First-principles data

r2SCAN meta-GGA gives an interstitial C atom at the TiN(111)/C54-TiSi₂(001) coincidence interface with N termination on the TiN side (one solute in every 1.38 nm², 7:19 surface cells coincident, 4.2° twist, TiN lattice strained by -3.1% and -3.6%, axes ordered from a (shortest) to c (longest)) (remark: not checked against measurements; an idealized interface, with no sites tried inside the TiN) a lowest segregation energy relative to an interstitial site in bulk TiSi₂ (negative = favored) of -1.89 eV.